{"compound": "DyGaPt", "space_group": "Pnma, No. 62", "method": "r2SCAN meta-GGA", "plasma frequency [eV]": 4.2, "rms Fermi velocity [×10⁶ m/s]": 0.51, "total density of states at E_F (spin up + spin down) [per eV per atom]": 0.50, "electron-phonon coupling strength": 0.53, "transport e-ph coupling strength (λ_tr)": 0.53, "phonon energy at 50% of the integrated transport EPC strength λ_tr [meV]": 9.8}
{"compound": "Al₂Si₂Tb", "space_group": "P3̄m1, No. 164", "method": "r2SCAN meta-GGA", "plasma frequency [eV]": 4.7, "rms Fermi velocity [×10⁶ m/s]": 0.75, "total density of states at E_F (spin up + spin down) [per eV per atom]": 0.31, "electron-phonon coupling strength": 0.29, "transport e-ph coupling strength (λ_tr)": 0.32, "phonon energy at 50% of the integrated transport EPC strength λ_tr [meV]": 19}
{"compound": "AlPtZr", "space_group": "P6̄2c, No. 190", "method": "r2SCAN meta-GGA", "plasma frequency [eV]": 2.1, "rms Fermi velocity [×10⁶ m/s]": 0.20, "total density of states at E_F (spin up + spin down) [per eV per atom]": 0.79, "electron-phonon coupling strength": 0.83, "transport e-ph coupling strength (λ_tr)": 0.89, "phonon energy at 50% of the integrated transport EPC strength λ_tr [meV]": 13}
{"compound": "V3GaC", "space_group": "Cmcm", "method": "r2SCAN meta-GGA", "plasma frequency [eV]": 2.7, "rms Fermi velocity [×10⁶ m/s]": 0.25, "logarithmic average phonon frequency ω_log [meV]": 22, "ħω̄_2 [meV]": 30, "product λ⟨ω²⟩ of electron-phonon coupling strength and mean-square phonon energy [meV²]": 450, "phonon energy ħω where cumulative λ(ω) reaches λ/2 [meV]": 24}
{"compound": "divanadium phosphide", "space_group": "Pnma, No. 62", "method": "r2SCAN meta-GGA", "plasma frequency [eV]": 3.7, "rms Fermi velocity [×10⁶ m/s]": 0.32, "total density of states at E_F (spin up + spin down) [per eV per atom]": 0.64, "electron-phonon coupling strength": 0.57, "transport e-ph coupling strength (λ_tr)": 0.60, "phonon energy at 50% of the integrated transport EPC strength λ_tr [meV]": 23}
{"compound": "MoSc", "space_group": "P4/nmm, No. 129", "method": "r2SCAN meta-GGA", "a-axis plasma energy [eV]": 4.3, "plasma frequency ω_p along c [eV]": 2.6}
{"compound": "B₂PrRu₃", "space_group": "P6/mmm, No. 191", "method": "r2SCAN meta-GGA", "plasma frequency [eV]": 4.5, "rms Fermi velocity [×10⁶ m/s]": 0.42, "logarithmic average phonon frequency ω_log [meV]": 15, "ħω̄_2 [meV]": 25, "product λ⟨ω²⟩ of electron-phonon coupling strength and mean-square phonon energy [meV²]": 390, "phonon energy ħω where cumulative λ(ω) reaches λ/2 [meV]": 16}
{"compound": "Hf3Cu4Si2", "space_group": "P-62m", "method": "r2SCAN meta-GGA", "a-axis plasma energy [eV]": 2.5, "plasma frequency ω_p along c [eV]": 2.5}